DFT results

Compound & Space group & System & Theory & Remark & Result \\
\hline
gas-phase protolysis Ir(acac)(CO)2 + PH3 → Ir(PH2)(CO)2 + Hacac & - & Hacac: acetylacetone (enol), acac: acetylacetonate & ωB97X-D3(BJ) & - & length of the reacting Ir–O bond in the first reactant 2.04 Å; Ir–O Mayer bond order in the first reactant (reacting bond) 0.94; Hirshfeld charge of Ir in the first reactant 0.09 e; H–P interatomic distance for the bond undergoing reaction in the second reactant 1.42 Å; Mayer's bond order for the reacting hydrogen-phosphorus bond in the second-listed reactant 0.98 \\
supported Ti_4 cluster on a single layer of MoTe2 & - & non-reacted adsorption configuration & DFT (PBEsol) & the same calculation in r2SCAN+rVV10 missed its lab check; rests on an intact structure that is metastable against reacting with the surface & energy of the heaped or upright form relative to the flat-lying form -0.09 eV \\
Ga-Zn-O in the amorphous phase (Ga:Zn at. ratio 5:1) & - & O atom (bonded to 3 Ga at 1.83 to 1.90 Å), pristine structure from quench run 6 & HSE06 on r2SCAN geometries & such values missed their lab check; a learned potential made the glass & electric quadrupole coupling constant C_Q of the O-17 nucleus 6.80 MHz \\
3C-SiC & - & Bi-on-C substitution (BiC), charge state +1 & HSE06 (partly with r2SCAN force constants) + T-matrix & not checked against measurements; the defect's scattering is probably a little low; a charged defect's resonance can depend on the cell's size & frequency of the lowest phonon-scattering resonance, sharp or broad, determined from scattering phase shifts 3.1 THz \\
α-cristobalite SiO2(101) surface with 4.9 single silanol groups per nm² & - & C atom (in C4H10GaO3; bonded to 2 H, O and C) of the adsorbed product of the step O-GaEt2* + O3 → O-GaEt(CH2CH2-OOOH)* (earlier: GaEt3 binds at O-H and loses Et as C2H6), adsorption density 0.61 nm⁻² & r2SCAN on r2SCAN+rVV10 geometries & the product may have lower forms & Bader effective charge of carbon in the ground state 0.46 e; final-state Bader charge of C, including the core-hole charge -0.60 e; screening electrons gained by the adsorbate with the core hole (Bader count, which overstates charge transfer) 0.07 \\
amorphous In-Ga-Zn oxide (In:Ga:Zn = 1:2:1) & - & O atom (neighbours Ga at 1.86 Å (which has 5 O), Ga at 1.90 Å (4 O), Zn at 2.03 Å (5 O); 2.73 Å from the defect) at interstitial H (charge -1; as H on metal; nearest metals Ga at 1.6 Å, Ga at 1.8 Å, Ga at 2.8 Å, In at 3.0 Å and Ga at 3.2 Å) & HSE06 on r2SCAN geometries & such values missed their lab check; a learned potential made the glass; usually not the lowest form at this charge & electric quadrupole coupling constant C_Q of the O-17 nucleus 4.80 MHz; asymmetry ηQ of the quadrupole coupling tensor 0.19 \\
SnF4(001) surface & - & reaction Sn(THF)2* + 4 F* → Sn vacancy + SnF4(THF)2(g) at a top Sn atom (originally bonded to 6 F), lateral cell area of 1.65 nm² & rev-vdW-DF2//r2SCAN+rVV10 & not checked against measurements; a state may be metastable & energy required for desorption of the etch product 3.15 eV \\
stepped Ag(100) surface with a single Fe adatom at a close-packed step & - & - & transition-state theory on PBEsol with r2SCAN+rVV10's prefactor & the same calculation in r2SCAN+rVV10 missed its lab check on barriers; the adatom is metastable, as it's lower once it enters or rearranges the surface & downhill hop rate across the step edge, per path, 25 °C 9.7e-05 s⁻¹; downhill hop rate across the step edge, per path, 100 °C 0.22 s⁻¹; downhill hop rate across the step edge, per path, 250 °C 1400 s⁻¹; downhill hop rate across the step edge, per path, 400 °C 180000 s⁻¹ \\
bixbyite In2O3 & Ia-3 & N on O's site next to a vacancy of In, on the In site with 6 O neighbours at a mean 2.19 Å, net spin 0 μB at charge +2 and 1 μB at charge +1 & DD-r2SCAN + one-dimensional multiphonon theory with HSE06 coupling & it has rearranged away from the named sites; one charge is never the lowest (negative U); the host also self-traps holes; the repulsion is overstated; such values missed their lab check badly, and real capture can be far faster & direct non-radiative multiphonon capture cross-section for holes at 300 K, defect initially in charge state +1 2.4e-24 cm² \\
C-type Y2O3 & - & Ge–N complex (GeY–NO), charge +3, C1 symmetry, atom: the defect's N, with 1 O, 1 Ge and 1 Y as neighbours & DFT (r2SCAN) & - & largest principal self-force constant with all other atoms frozen 33.1 eV/Å²; on-site force constant along the intermediate principal axis (all other atoms fixed) 17.4 eV/Å²; smallest eigenvalue of the on-site force-constant matrix with all other atoms held fixed 2.39 eV/Å² \\
monoclinic HfO2 & P21/c & Si on Hf's site next to W on Hf's site, net spin 1 μB at charge +3 and 0 μB at charge +2 & hybrid DFT (HSE06) & the same atoms are lower as another defect; from an extrapolated curve; such values missed their lab check & ΔE_rel at q = +3, initial geometry q = +2 1.12 eV; S (q = +3, from the q = +2 geometry) 35 \\
clean β-Si3N4(0001) surface & - & surface N atom (bonded to 2 Si, and to Si of the adsorbate; 0.2 Å below the adsorbate-free surface's top heavy atom) beside reacted SiH2I2 (split into H2ISi (on N and Si) and I (on Si)), adsorption density 0.67 nm⁻² & r2SCAN on r2SCAN+rVV10 geometries & the surface is metastable, as it has a lower form; other products may be lower & Bader effective charge of nitrogen in the ground state -2.30 e; final-state Bader charge of N, including the core-hole charge -1.73 e \\
elementary step WOF4* → WF4* + O* on the Si termination of tetragonal WSi2(112) at 6.4 nm⁻² Cl precoverage & - & simulation cell of 1.24 nm² in the surface plane & rev-vdW-DF2 & this method missed its lab check on clean surfaces' barriers; the surface itself rearranges; the layer has a lower arrangement that the search missed; the saddle has no imaginary mode on a rigid slab; may include a further rebuilding of the surface & transition-state energy relative to the adsorbed reactant 1.81 eV \\
N on O's site near the interface of amorphous HfO2 on amorphous InGaZn4O7 & - & 0.8 Å into the amorphous InGaZn4O7 from interface 2, at a site bonded to 1 Hf + 1 In + 2 Zn, Fermi level at the VBM of amorphous InGaZn4O7, against N2 molecules and O2 molecules & hybrid DFT (HSE06) & one site in one model; includes a wider rearrangement of the stack; not checked against measurements & defect formation energy in charge state +5 -5.70 eV; defect formation energy in charge state +1 2.43 eV \\
H diffusion along the coincidence interface of Cu(111) with Ti(0001) & - & matched at 4:3 surface cells, rotated by 30°, Ti strained by -0.6% and -0.6% & DFT (PBEsol) & the same calculation in r2SCAN missed its lab check; an idealized interface & ΔE_sub of H relative to the most stable H state there 0.98 eV \\
initially bare α-Al2O3(0001), after replacing 5.1 O per nm² by S & - & reaction O(surface) + 1/2 S2(g) → S(surface) + 1/2 O2(g), lateral cell area of 1.37 nm² & RPBE//r2SCAN+rVV10 & not checked against measurements; a rebuilt layer, which a real surface needn't reach & cumulative average reaction energy up to this coverage, starting from zero 1.92 eV \\
amorphous indium gallium zinc oxide with an atomic ratio of In:Ga:Zn = 4:1:1 & - & H atom (of a hydroxyl; nearest O at 0.999 and 1.79 Å; its O has In at 2.25 Å (which has 6 O), In at 2.36 Å (6 O), In at 2.37 Å (4 O)) at interstitial H (charge -1; as a hydroxyl; nearest metals In at 2.6 Å, In at 2.6 Å, In at 2.7 Å, Ga at 3.1 Å and In at 3.1 Å) & DFT (r2SCAN) & such values missed their lab check, which had only other elements; a learned potential made the glass; metals trap two of the electrons, and in HSE06 such forms are almost never as stable as charge +1; includes a lasting rearrangement of the glass & ²H C_Q 0.199 MHz; asymmetry ηQ of the quadrupole coupling tensor 0.06 \\
In-Ga-O in the amorphous phase (In:Ga at. ratio 1:2) & - & Ga atom (bonded to 4 O; to 5 O without the defect; 2.11 Å from the defect) at an O vacancy (charge +2; the missing O was bonded to 3 Ga; nearest metals Ga at 1.8 Å, Ga at 2.1 Å, Ga at 2.8 Å, In at 3.1 Å and Ga at 3.5 Å) & DFT (r2SCAN) & not checked against measurements; a learned potential made the glass; without the cell's charged background, about 0.2 eV higher per unit of positive charge; with the core hole its sign may differ & initial-state chemical shift of the Ga 1s binding energy from its mean in the defect-free film 0.00 eV; initial-state Ga 1s core-level binding energy shift relative to the same atom in the defect-free structure 0.14 eV \\
the aqueous cleavage of the B-O bond of B(OH)2-OSi(OH)3 (a cluster model of borosilicate glass) by HF & - & 4 further explicit waters, etchant at 1 mol/L, an alternative to the lowest path found, associative path & LC-ωPBE-D3(BJ)/SMD//B3LYP-D4 & this method missed its lab check & Gibbs free energy of activation ΔG‡ at 25 °C for the greatest climb from the reactants or any previously reached minimum 53.4 kJ mol⁻¹ \\
reaction IrF6* → IrF5* + F* on Si-terminated IrSi(011) (axes b < a < c) precovered with 7.6 CH3 per nm² & - & simulation cell of 1.57 nm² in the surface plane & harmonic transition-state theory on optB88-vdW//rev-vdW-DF2 & the same calculation in rev-vdW-DF2 missed its lab check on clean surfaces' barriers; the layer rearranges into a higher form than its reference, and a lower one may exist; any barrier to entering the layer is left out; may be too fast, as any rise to the separated fragments isn't counted & common logarithm of the reaction probability per surface collision from the gas phase at 300 °C, layer blocking not included 0.0 \\
CuCl(110) surface & - & ligand transfer Cl* + Zn(C2H5)2 → C2H5* + ZnCl(C2H5), which hands C2H5 to a top Cu atom (originally bonded to 3 Cl), lateral cell area of 1.60 nm² & HSE06-D3(BJ)//r2SCAN+rVV10 & r2SCAN+rVV10 missed its lab check on barriers; the saddle may be that of another motion; the whole slab distorted, so it may not be the real surface & E(TS) − E(adsorbed state) 0.78 eV; transition state energy with respect to the separated reactants 0.00 eV; Ea,rev (from the adsorbed products) 0.06 eV \\
WN & Pm-3m, No. 221 & Be-on-W substitution (BeW), chemical-potential range limited by precipitation of the pure elements or by vacancies forming spontaneously, without other compounds as competing phases & RPBE on r2SCAN geometries & not checked against measurements & Be impurity formation energy in the W-rich limit, referenced to bulk Be 1.82 eV; Be impurity formation energy in the N-rich limit, referenced to bulk Be 1.34 eV \\
Ti diffusion along the Σ5 (001) twist grain boundary in fcc Al & - & - & DFT (PBEsol) & the same calculation in r2SCAN missed its lab check & Ea along [-130], with any defect formation energy included 1.80 eV \\
the reactant complex of the gas-phase oxidative addition CuCp + SiH2Cl2 → Cu(SiH2Cl)CpCl & - & singlet & PBE0-D3(BJ)//ωB97X-D3(BJ) & not checked against measurements & relative enthalpy at 298 K (vs. separated reactants) -103.5 kJ mol⁻¹ \\